r2SCAN+rVV10 gives LaSnSb3 (space group Pbcm) a free-carrier plasma frequency of 3.77 eV, an RMS Fermi velocity of 6.37 ×10⁵ m/s, a ρ0λ product of 25.1 ×10⁻¹⁶ Ω m², a lowest plasma frequency ωp of 1.29 eV, a maximum plasma frequency of 4.80 eV and a product of bulk resistivity and mean free path (ρ0λ) along the optimal axis of 16.1 ×10⁻¹⁶ Ω m².
DFT (r2SCAN) predicts that Au6AlGe (space group I4/mmm) has an electronic density of states at the Fermi level N(EF) of 0.29 per eV per atom.
r2SCAN+U+rVV10 predicts that Fe2AsI8 (space group Cm) has a mean Fe Bader volume of 14.9 Å³, a mean As Bader volume of 18.8 Å³ and a mean I Bader volume of 46.5 Å³.
hybrid DFT (HSE06) gives MnIn2F8 (space group C2/m) a magnitude of the largest Mn magnetic moment within atomic spheres of 4.17 μB.
DFT (r2SCAN) gives WNiRhPt (space group I-4m2) an interband imaginary permittivity ε″ at 3 eV of 41 and an interband imaginary permittivity ε″ at 5 eV of 8.7.
r2SCAN+U predicts that TiVO3 (space group R-3) has an electron effective mass m* of 7.20 m_0.
DFT (r2SCAN) predicts that La3Rh2Ge4 (space group C2/m) (remark: metallic, and in good metals electrons carry most of the heat) has a Pugh's ratio B/G of 2.01, a longitudinal elastic wave velocity (vl) of 4.44 km s⁻¹, a sound velocity vT (shear mode) of 2.43 km s⁻¹, a Debye velocity of 2.71 km s⁻¹, a θD of 286 K and a minimum lattice thermal conductivity of 0.65 W/(m K).
DFT (r2SCAN) gives LaZnAsN (space group P63mc) an unscreened intraband plasma energy of 2.88 eV, a lowest bare plasma energy over all polarisations of 2.29 eV, an energy of the lowest plasmon mode of 13.85 eV, an absorptance averaged over the solar spectrum in the opaque limit of 61 %, a fraction of daylight transmitted by a 10-nm-thick film of 77 % and a width of the hyperbolic frequency range of 0.22 eV.